DFT results

According to HSE06, WHfTe3S [#8] (remark: doubtful: it includes the strain energy of another functional's geometry) has a ΔE_mix vs. Cm WHfTe4 and Cm WHfS4 of 21.25 meV atom⁻¹.
At the rev-vdW-DF2 level, WHfTeS3 [#8] (remark: doubtful: it includes the strain energy of another functional's geometry) shows a ΔE_mix vs. Cm WHfTe4 and Cm WHfS4 of 16.13 meV atom⁻¹.